cuprostibite (Cu2Sb), V_{Cu} (q = 0) (9-fold site), 24-atom supercell, Sb-rich conditions; DFT-PBE; formation energy 0.1 eV
RbNaF2 (R-3m), Na_{i} (q = 0), 28-atom host supercell, chemical potentials taken from the elemental phases; LAK (remark: doubtful: it includes the strain energy of another functional's geometry); formation energy 2.4 eV
CeNiAs (P63/mmc), V_{Ni} (q = 0), 24-atom host supercell, chemical potentials taken from the elemental phases; DFT-PBEsol; formation energy 0.9 eV
Li2TaNbO6 (R3), O_{i} (q = 0), 40-atom host supercell, chemical potentials taken from the elemental phases; DFT-PBEsol; formation energy 1.5 eV
Li4PtPdGa2 (R3m), V_{Ga} (q = 0) (8-fold site), 32-atom host supercell, chemical potentials taken from the elemental phases; DFT (LDA) (remark: doubtful: it includes the strain energy of another functional's geometry); formation energy 2.2 eV
α-Na2IrO3, V_{Na} (q = 0) (site 3 of 3), 36-atom host supercell, chemical potentials taken from the elemental phases; DFT (r2SCAN) (remark: doubtful: it includes the strain energy of another functional's geometry); formation energy 2.3 eV
rock-salt SrO, V_{O} (q = 0), 32-atom supercell, Sr-rich conditions; DFT-PBEsol; formation energy 0.9 eV
Al2CTe (R3m), V_{Al} (q = 0) (4-fold site), 28-atom host supercell, chemical potentials taken from the elemental phases; DFT (LDA) (remark: doubtful: it includes the strain energy of another functional's geometry); formation energy 2.3 eV
MoRuN2 (P63/mmc), V_{Mo} (q = 0), 32-atom host supercell, chemical potentials taken from the elemental phases; DFT (r2SCAN); formation energy 0.7 eV
Al4GeO8 (C2/m), neutral Al vacancy (4-fold site), 26-atom cell, from the pure elements; PBEsol+D3(BJ) (remark: doubtful: it includes the strain energy of another functional's geometry); formation energy 12.6 eV
WC-type TaC, V_{C} (q = 0), 36-atom supercell, Ta-rich conditions; r2SCAN+SOC (remark: doubtful: it includes the strain energy of another functional's geometry); formation energy 0.3 eV
WMoSe4 (P-6m2), V_{Se} (q = 0) (next to 3 Mo), 24-atom host supercell, chemical potentials taken from the elemental phases; PET-OMat-S+D3(BJ) (machine-learned potential); formation energy 3.3 eV
WMo2CrN4 (P3m1), neutral Mo vacancy (site 2 of 2), 32-atom cell, from the pure elements; DFT-PBE (remark: doubtful); formation energy 0.3 eV
NbMoAl10 (R-3), neutral Mo vacancy, 48-atom cell, from the pure elements; rev-vdW-DF2 (remark: doubtful: it includes the strain energy of another functional's geometry); formation energy 2.8 eV
Zn4SSeTe2 (P3m1), neutral S-on-Te antisite (site 2 of 2), 32-atom cell, from the pure elements; DFT-PBE; formation energy -0.6 eV
TaSi4C5 (P3m1), V_{C} (q = 0) (site 1 of 5), 40-atom host supercell, chemical potentials taken from the elemental phases; DFT (r2SCAN); formation energy 0.9 eV
9R-ZnS (R3m), V_{S} (q = 0) (site 1 of 3), 24-atom supercell, S-rich conditions; DFT (LDA); formation energy 4.1 eV
Al4N3P (Pm), V_{Al} (q = 0) (site 3 of 4), +1.5% biaxial epitaxial strain on (001) (ordered-phase indexing), 32-atom simulation cell, elemental phases as reference; PET-OMat-S (machine-learned potential); formation energy 4.8 eV
YRh3C (Pm-3m), neutral Y vacancy, 40-atom cell, from the pure elements; DFT-PBEsol; formation energy 4.8 eV
W2S3Se (P3m1), W_{i} (q = 0), (0001) biaxial strain ε = +1%, 24-atom cell, relative to the pure elements; PBE+D3(BJ) (remark: doubtful: the cells may differ in a second way, such as a distortion that only some of them made, so their differences needn't come from the stated change); formation energy 4.0 eV
WMoN2 (P63/mmc), V_{W} (q = 0), 32-atom host supercell, chemical potentials taken from the elemental phases; PW91 (remark: doubtful: it includes the strain energy of another functional's geometry); formation energy 0.2 eV
Zr2Nb3SiCN3 (Cm), V_{Nb} (q = 0) (6-fold site), 30-atom host supercell, chemical potentials taken from the elemental phases; DFT-PBEsol; formation energy 2.1 eV
Sn3PbSe4 (Pm-3m), Pb_{Se} (q = 0) (next to 6 Sn), 32-atom host supercell, chemical potentials taken from the elemental phases; DFT (LDA) (remark: doubtful: it includes the strain energy of another functional's geometry); formation energy 1.8 eV
Bi4S3Te3 (P1), V_{S} (q = 0) (site 2 of 3), 30-atom host supercell, chemical potentials taken from the elemental phases; DFT (LDA) (remark: doubtful: it includes the strain energy of another functional's geometry); formation energy 2.0 eV
Pb2SSe (R-3m), V_{S} (q = 0), 28-atom host supercell, chemical potentials taken from the elemental phases; optB88-vdW (remark: doubtful); formation energy 2.5 eV
B2AsSb (R3m), V_{B} (q = 0) (next to 3 As and 1 Sb), 28-atom host supercell, chemical potentials taken from the elemental phases; revPBE (remark: doubtful: it includes the strain energy of another functional's geometry); formation energy 1.4 eV
Hf2Ti3CN4 (R-3m), neutral N vacancy (next to 6 Ti), 40-atom cell, from the pure elements; PET-OMAD-S (machine-learned potential); formation energy 2.9 eV
Pb2BrI3 (P3m1), V_{Pb} (q = 0) (next to 3 Br and 3 I), 24-atom host supercell, chemical potentials taken from the elemental phases; vdW-DF-cx (remark: doubtful: it includes the strain energy of another functional's geometry); formation energy 3.8 eV
Sn3Si5 (Cmm2), neutral Sn vacancy (next to 3 Si and 1 Sn), 32-atom cell, Si-rich; DFT (LDA) (remark: doubtful: it includes the strain energy of another functional's geometry); formation energy 2.5 eV
Ta2AgAl5 (P4/mmm), V_{Al} (q = 0) (next to 8 Al and 4 Ta), 32-atom host supercell, chemical potentials taken from the elemental phases; DFT (r2SCAN); formation energy 3.1 eV
IrCo (R-3m), neutral Ir vacancy, under -1.5% of biaxial strain in the (0001) plane ({111} on the underlying cubic axes), 32-atom cell, Ir-rich; DFT-PBE (remark: not the ground state); formation energy 1.8 eV
SiGe (Pm), Si_{Ge} (q = 0) (site 3 of 4), 32-atom supercell, Ge-rich conditions; optB88-vdW (remark: doubtful: it includes the strain energy of another functional's geometry); formation energy -0.2 eV